DFT results

Calculations on gaseous Pd(PF3)⁺ (doublet, cation of: (trifluorophosphine)palladium) with ωB97X-D3(BJ) yield a ZPVE of 0.295 eV, a min. harmonic vib. freq. of 150 cm^-1 and a highest normal-mode frequency (harmonic) of 1019 cm^-1.
With r2SCAN+rVV10, we obtain for NaCl-type GaN with 25% Ca and 12.5% Ta substitution on the cation sublattice (stress-free, one quasi-random Ga30Ca12Ta6N48 cell) a mean atomic charge of Ga from Bader analysis of 1.61 e, a mean atomic charge of Ta from Bader analysis of 2.60 e, a mean atomic charge of Ca from Bader analysis of 1.46 e and a mean atomic charge of N from Bader analysis of -1.70 e.
Calculations on the reaction P-O + HF → P-F + H-O of one molecule with one P-O bond in B/P co-doped amorphous silica (3 B and 2 P per 14 Si, Si28B6P4O75 supercell) (at the bond with the lowest transition state found) with rev-vdW-DF2 on r2SCAN+rVV10 geometries (remark: barely checked against measurements; the glass is a bond-switching model; probably about 0.2 eV too low, to judge by coupled cluster on molecules; the molecule may have easier ways to react; a higher saddle may lie on the way; the H passes by way of another atom) yield an energy barrier relative to the most stable pre-reaction complex at the bond of 0.99 eV.
Calculations on monoclinic (P21/c) HfO2 with Al on 12.5% of the cation sites, Ce on 6.25% of the cation sites and compensating vacancies on 3.12% of the O sites (stress-free, one quasi-random Hf26Al4Ce2O62 cell) with r2SCAN+rVV10 (remark: not checked against measurements) yield a mean electronic dielectric constant of 4.55.
Calculations on the cleavage of the Si–N bond of the silicon nitride cluster model Si(OH)3-NHSiH3 by NH3 in aqueous solution (3 further explicit waters, etchant at 1 mol/L, associative path) with DLPNO-CCSD(T)/CBS//B3LYP-D4 plus ωB97M-V/SMD solvation (remark: this method missed its lab check; ωB97M-V's Si-N barriers are far below those from measured etch rates) yield a free energy of activation ΔG_act (25 °C, max. rise from reactants or any prior minimum) of 90.2 kJ mol⁻¹ and a log10(k_Eyring/s⁻¹) per bond at 25 °C with 1 mol/L etchant of -3.0.
Calculations on the gas-phase reaction GaMe2(NEt2) → GaHMe2 + EtN=CHMe with transition-state theory on ωB97M-V//PBE0-D3(BJ) (remark: not checked against measurements) yield a log10 of the HPL rate constant k∞ in s⁻¹ at 200 °C of -3.7, a log10 of the HPL rate constant k∞ in s⁻¹ at 300 °C of -0.7 and a log10 of the HPL rate constant k∞ in s⁻¹ at 400 °C of 1.4.
Calculations on the gas-phase electron-impact dissociative ionization RuCl3(OH) + e⁻ → Cl⁺ + RuCl2(OH) + 2e⁻ with r2SCAN-D4//ωB97X-D3(BJ) (remark: not checked against measurements; a ground state's spin is unsure) yield a thermochemical threshold at 0 K of 15.70 eV.
Calculations on Hf(NH)I2* dissociation to HfNI2* + H* on the HfN(100) surface exposing both Hf and N with rev-vdW-DF2 (remark: this method missed its lab check; the program warned about an electronic state; the barrier may be too low, as DFT didn't follow the whole path) yield an activation energy (Ea) relative to the adsorbed reactant state of 0.95 eV.
With r2SCAN+rVV10, we obtain for the removal of one surface atom as GaCl3(g) on a-InGaZnO4 with surface OH (rearranged structure) after OH → Cl exchange at 3.4 sites/nm² (1.16 nm² cell) (remark: not checked against measurements; a rebuilt layer, which a real surface needn't reach; an upper bound; one patch of a glass that a learned potential made) a ΔE_rem (minimum over sites found, any ligands supplied by the surface) of 5.47 eV.
With scalar-relativistic r2SCAN, we obtain for an isolated pair of neutral Se and Br atoms (lowest electronic state found, spin-unrestricted) a twice the total spin projection (2S_z) at 1.3 Å of 1, a twice the total spin projection (2S_z) at 1.4 Å of 1, a twice the total spin projection (2S_z) at 1.5 Å of 1, a twice the total spin projection (2S_z) at 1.6 Å of 1, a twice the total spin projection (2S_z) at 1.8 Å of 1 and a twice the total spin projection (2S_z) at 2 Å of 1.
With ωB97M-V/SMD//B3LYP-D4, we obtain for the first transition state in the aqueous cleavage of the Si-O bond of SiH(OH)2-OSiH3 (a cluster model of hydrogen silsesquioxane) by water (helped by H3PO4) (3 further explicit waters, etchant at 1 mol/L, associative path; at this point: Si-O forms) a Wiberg bond index of the Si–O bond to the leaving group of 0.67, an IAO partial charge of the central Si of 1.66 e, an IAO partial charge of the leaving oxygen atom of -1.03 e and a Wiberg bond index of the forming Si–O bond of 0.19.
Calculations on an O atom (bonded to O and Al of the surface) of reacted atomic O (turned into HO2 (with OH from the slab, on Al)) on amorphous Al2O3 with a surface OH density of 7.2 nm⁻² (coverage 0.90 per nm²) with r2SCAN+rVV10 (remark: one small patch, and a learned potential made the glass; the surface is metastable, as it has a lower form; other products may be lower) yield a bond distance r(O–O) to the surface of 1.46 Å, a bond length between adsorbate O and surface Al of 1.83 Å and a height relative to the topmost heavy atom of the surface before adsorption of -0.6 Å.